Simulation summary

ωB97X-D3(BJ) predicts that the pre-reaction complex of the gas-phase ligand exchange WH3F3 + BH3 → WH4F2 + BH2F (spin-zero state) has a distance between the W and F atoms whose bond is broken in the reaction of 1.82 Å, a Mayer bond order of the W–F bond broken in the reaction of 1.17, a distance between the B and H atoms whose bond is broken in the reaction of 1.28 Å, a Mayer bond order of the B–H bond broken in the reaction of 0.66, a W-H internuclear distance for the bond formed in going from reactants to products of 2.03 Å and a bond order (Mayer) of the W–H bond formed on going from reactants to products of 0.23. ωB97X-D3(BJ) gives the metathesis reaction WH3(O)F + BH3 → WH4(O) + BH2F in the gas phase a r(W–F) of the reacting bond in the first reactant of 1.87 Å, a W-F Mayer BO (reacting bond, reactant 1) of 0.95, a Hirshfeld partial charge on the W atom of the first reactant of 0.67 e, a length of the reacting B–H bond in the second reactant of 1.20 Å, a Mayer's bond order for the reacting boron-hydrogen bond in the second-listed reactant of 0.98 and a boron partial charge in reactant 2 (Hirshfeld scheme) of 0.18 e. ωB97X-D3(BJ) predicts that the metathesis reaction WHF5 + SiH4 → WH2F4 + SiH3F in the gas phase has a r(W–F) of the reacting bond in the first reactant of 1.84 Å, a W-F Mayer BO (reacting bond, reactant 1) of 1.08, a Hirshfeld partial charge on the W atom of the first reactant of 0.91 e, a length of the reacting Si–H bond in the second reactant of 1.48 Å, a Mayer's bond order for the reacting silicon-hydrogen bond in the second-listed reactant of 0.96 and a silicon partial charge in reactant 2 (Hirshfeld scheme) of 0.29 e.